At the LAK on r2SCAN geometries level, a Ga atom (with a share of the trapped electrons; neighbours O at 1.87, 1.90 and 1.92 Å; nearest metal Zn at 2.51 Å; 1.81 Å from the defect) at an O vacancy (charge 0; the missing O was bonded to 1 In, 1 Ga and 1 Zn; nearest metals Zn at 1.6 Å, Ga at 1.8 Å, In at 2.5 Å, Zn at 2.6 Å and In at 3.1 Å) in amorphous InGaZnO4 of low density (5.24 g/cm³) (remark: such values missed their lab check; a learned potential made the glass) shows a ⁷¹Ga quadrupolar coupling constant C_Q of -14.6 MHz and an electric field gradient asymmetry parameter of 0.55.